pair of neutral Be and Cd atoms in vacuum, lowest-lying state found, classical elastic scattering, repulsive part of the interaction, vs. relative kinetic energy by scalar-relativistic CCSD(T) (remark: not checked against measurements; less sure, as one determinant describes the pair poorly) => cross section for momentum transfer at an energy of 100 eV 2.37 Å², cross section for momentum transfer at an energy of 300 eV 1.30 Å², cross section for momentum transfer at an energy of 1000 eV 0.566 Å², cross section for momentum transfer at an energy of 3000 eV 0.237 Å²
homogeneous gas reaction in which NbI₅ and AlCl₃ swap ligands to yield NbClI₄ and AlCl₂I by ωB97M-V//ωB97X-D3(BJ) (remark: not checked against measurements) => enthalpy of reaction at 298 K -0.5 kJ mol⁻¹, ΔG<sub>rxn</sub> (100 °C, 1 bar) -7.2 kJ mol⁻¹, ΔG<sub>rxn</sub> (200 °C, 1 bar) -9.2 kJ mol⁻¹, ΔG<sub>rxn</sub> (300 °C, 1 bar) -11.4 kJ mol⁻¹, ΔG<sub>rxn</sub> (400 °C, 1 bar) -13.5 kJ mol⁻¹
gas-phase reaction [Y(NMe2)3]2 → 2 Y(NMe2)3 by a collision-limit estimate on PBE0-D3(BJ) (remark: not checked against measurements) => upper-limit estimate of log10(k<sub>∞</sub> / s⁻¹) at T = 200 °C -7.2, upper-limit estimate of log10(k<sub>∞</sub> / s⁻¹) at T = 300 °C -2.5, upper-limit estimate of log10(k<sub>∞</sub> / s⁻¹) at T = 400 °C 0.8
amorphous In-Zn mixed oxide with a molar In-to-Zn ratio of 1:5, nearest metal to an H on metal at interstitial H (charge -1) by LAK ΔSCF on r2SCAN geometries (remark: not checked against measurements; a learned potential made the glass; without the cell's charged background, about 0.2 eV higher per unit of positive charge; most sites probably have a lower form) => site-averaged Zn 2p CLS (8 Zn sites, site BE minus mean Zn BE in the defect-free film) 0.13 eV, Zn 2p XPS binding-energy shift from the element's average in the defect-free film (lowest of 8 sites occupied by Zn) -0.44 eV, highest Zn 2p core-level shift among 8 Zn sites, relative to the mean Zn 2p binding energy of the defect-free film 0.72 eV
hexagonal Ru (No. 194), vacancy-mediated migration of Ag, on the Ru sublattice, in a pair with one Ru vacancy by DFT-r2SCAN => Bader charge on Ag at the saddle point -0.11 e, transition-state silver magnetic moment 0.0 Bohr magnetons, relaxation volume ΔV<sub>rel</sub> at the transition state 1.8 Å3, d<sub>min</sub>(Ag-Ru) at the TS 2.66 Å
CH3C(O)CHC(O)CH3(a) + O(a) → CH<sub>3</sub>C(O)CHC(CH<sub>2</sub>)O(a) + OH(a) on the Mo(111) slab, acac: acetylacetonate by RPBE//rev-vdW-DF2 => transition-state energy relative to the separately adsorbed reactants 0.84 eV
W2/Si<sub>0.5</sub>Ge<sub>0.5</sub>(100)-(2×1):H (one H per surface dimer atom), energetically lowest form found, including reactive binding to the surface by r2SCAN+rVV10 (remark: this method missed its lab check; it reacts with the surface, and a lower structure may well be missing) => average adatom–adatom binding energy per atom of the cluster, isolated-adatom reference (positive = attractive) 1.38 eV, energy per atom above the bulk-metal reference 2.84 eV, binding energy per atom relative to free atoms (positive = bound) 5.51 eV
gas-phase ligand-exchange intermediate (reactants RhF₆ + AlCl₃, products RhClF₅ + AlCl₂F), quartet, whose only reacting bonds are the old Rh-F and the new Al-F by ωB97X-D3(BJ) => d(Al–F) for the bond formed by the reaction 1.74 Å, Al-F Mayer bond order (bond formed by the reaction) 0.80